| Formula | Space group | System | Method | Shortest Ca–As separation, defect charge +1 [Å] | Ca dopant offset from the lattice site at q = +1 [Å] | Shortest Ca–As separation, defect charge 0 [Å] | Ca dopant offset from the lattice site at q = 0 [Å] | Shortest Ca–As separation, defect charge -1 [Å] | Ca dopant offset from the lattice site at q = -1 [Å] |
|---|---|---|---|---|---|---|---|---|---|
| cubic BAs | F-43m | substitutional calcium on the boron site (Ca(B)) | hybrid DFT (HSE06) | 2.45 | 0.94 | 2.48 | 0.92 | 2.45 | 0.85 |